Simulation summary

DFT-HSE06 run on (100)-oriented tetragonal Ba2FO3Y surface [P4/nmm], 8.7 Å thin film finished: computed band gap = 3.74 eV
r²SCAN+rVV10 run on CrSb3S8 [R-3m] finished: computed band gap = 0.00 eV
WC run on (001)-oriented monoclinic Au6RhZr2 surface [C2/m], 12.5 Å thin film finished: computed band gap = 0.00 eV
optB88-vdW run on (100)-oriented orthorhombic dicalcium stannate surface [Pbam], 5.7 Å thin film finished: computed band gap = 1.58 eV [experiment: bulk Ca2SnO4 (Pbam): band gap 5.05 eV]
DFT-PBEsol run on cubic BCo6Ti2 [Fm-3m] finished: computed band gap = 0.00 eV
HISS run on Mn3Fe3Ni4 [P4/mmm], (110) surface, 6.9 Å film finished: computed band gap = 0.00 eV
LDA (VWN) run on RuCoAl2 [P4/mmm] finished: computed band gap = 0.00 eV
r²SCAN+D3(BJ) run on berndtite (stannic sulfide) [P-3m1] finished: computed band gap = 1.76 eV [experiment: band gap 2.2 eV (2H, indirect)]
DFT-HSE06 run on (110)-oriented cubic O6PbRa2Te surface [Fm-3m], 12.3 Å thin film finished: computed band gap = 2.97 eV
HISS run on (110)-oriented tetragonal silver aluminium oxide surface [I-42d], 8.7 Å thin film finished: computed band gap = 3.30 eV [experiment: bulk AgAlO2 (orthorhombic β, Pna21): band gap 2.95 eV]
DFT-PBEsol run on RbCrVCl6, (11-20) film, about 9 Å thick, with I for the outermost Cl finished: computed band gap = 0.00 eV
HISS run on (100)-oriented tetragonal H4K2Pt surface [P42/mnm], 11.1 Å thin film finished: computed band gap = 4.54 eV
DFT-r2SCAN run on (110)-oriented cubic CoMgRuSi surface [F-43m], 10.3 Å thin film finished: computed band gap = 0.00 eV
DFT-HSE06 run on (110)-oriented cubic CuSbSn surface [F-43m], 4.6 Å thin film finished: computed band gap = 0.00 eV
HSE12s run on (11-20)-oriented trigonal Hg2Te3Zn surface [P3m1], 9.0 Å thin film finished: computed band gap = 1.66 eV
MS-B86bl run on tetragonal Nb2Si2Ta [P4/mbm] finished: computed band gap = 0.00 eV